Simulation summary

According to GGA-PBEsol, AuCuSn2(10-10) in P-3m1, trigonal (7.3-Å-thick slab) has a density of states N(E) averaged over approximately E_F ± 0.2 eV of 0.547 states/eV per atom. According to WC, NiSiTa(110) in F-43m, cubic (9.9-Å-thick slab) has a density of states N(E) averaged over approximately E_F ± 0.2 eV of 0.375 states/eV per atom. At the revPBE level, Rh3Si2(0001) in P-3m1, trigonal (20.2-Å-thick slab) shows a density of states N(E) averaged over approximately E_F ± 0.2 eV of 0.408 states/eV per atom. According to GGA-PBE, rutile vanadium(IV) oxide(100) (6.8-Å-thick slab) has a density of states N(E) averaged over approximately E_F ± 0.2 eV of 0.382 states/eV per atom, a spin polarization near the Fermi level of 95.37 % and a maximum spin magnetic moment on a single atom of 1.438 μB.